First-principles data

When Tc replacing Hf in monoclinic HfO2 in P21/c (net spin 3 μB at charge 0 and 2 μB at charge -1) is calculated with DFT-HSE06, the mass-weighted displacement ΔQ between the charge states (0/-1) is 1.44 amu^½ Å and the largest displacement of an atom between the charge states (0/-1) is 0.13 Å.